Computed values

Ba₃MnRu₂O₉ (space group P3̄m1), at 300 K by r2SCAN+U => frequency below which heat is carried (50%) 65 cm-1, frequency below which heat is carried (90%) 183 cm-1
Sr₂Ca₃P₄ (space group P2₁/c), p-type conduction by r2SCAN+SOC (remark: The undoped crystal's own electrons and holes change the coefficient by 10 μV/K or more up to 10¹⁹ per cm³ at 900 K, and the second set's often at heavier doping and lower temperature too. Those values hang on the gap, and on giving electrons and holes the same relaxation time. r2SCAN usually makes a gap too narrow. HSE06 gives these bands a gap of 1.53 eV) => Seebeck coefficient at 900 K (doping 1e+18 per cm³) 249 μV/K, Seebeck coefficient at 900 K (doping 1e+19 per cm³) 535 μV/K, Seebeck coefficient at 900 K (doping 1e+20 per cm³) 350 μV/K, Seebeck coefficient at 900 K (doping 1e+21 per cm³) 157 μV/K
Cu2CdSnTe4 (space group I-42m) by HSE06+SOC => undoped Seebeck coefficient with scattering by density of states (300 K) -320 μV/K, undoped Seebeck coefficient with scattering by density of states (600 K) -277 μV/K, undoped Seebeck coefficient with scattering by density of states (900 K) -200 μV/K
Ra₃In₂O₅Cl₂ (space group I4/mmm), at 300 K by DFT-r2SCAN => cubic forces at classical thermal displacements percent of harmonic 18, four phonon percent of heat carrying phonons scattering 13, tunnelling percent of conductivity 10
As2Te5 (space group C2/m) by HSE06+SOC => undoped Seebeck coefficient with scattering by density of states (300 K) 14 μV/K, undoped Seebeck coefficient with scattering by density of states (600 K) -2 μV/K, undoped Seebeck coefficient with scattering by density of states (900 K) -19 μV/K
Ta5B6 (space group Cmmm), at 600 K by DFT-r2SCAN => frequency below which heat is carried (50%) 125 cm-1, frequency below which heat is carried (90%) 191 cm-1
Mg3HgO4 (space group Pmn21) by DFT-r2SCAN => refractive indices for light polarised (along a) 1.949, refractive indices for light polarised (along b) 1.916, refractive indices for light polarised (along c) 1.987
O3-NaCoO2 (space group R-3m), at 600 K by r2SCAN+U => median speed (heat carriers along the best direction) 3.4 km/s, median lifetime (heat carriers along the best direction) 3.5 ps
KInTe2 (space group I4/mcm), holes by HSE06+SOC => Seebeck coefficient at 900 K (doping 1e+18 per cm³) 706 μV/K, Seebeck coefficient at 900 K (doping 1e+19 per cm³) 508 μV/K, Seebeck coefficient at 900 K (doping 1e+20 per cm³) 311 μV/K, Seebeck coefficient at 900 K (doping 1e+21 per cm³) 124 μV/K
β-KCeF₄ by r2SCAN+U => rms displacement along one axis at 298 K (K) 0.122 Å, rms displacement along one axis at 298 K (Ce) 0.082 Å, rms displacement along one axis at 298 K (F) 0.110 Å
RhPTe (space group Pbca), at 300 K by DFT-r2SCAN => lattice thermal conductivity (a) 21 W/(m K), lattice thermal conductivity (b) 22 W/(m K), lattice thermal conductivity (c) 16 W/(m K)
SrAs (space group P6̄2m), p-type conduction by HSE06+SOC => highest power factor over relaxation time (300 K) 3.8 ×10¹⁰ W/(m K² s), highest power factor over relaxation time (600 K) 13 ×10¹⁰ W/(m K² s), highest power factor over relaxation time (900 K) 22 ×10¹⁰ W/(m K² s)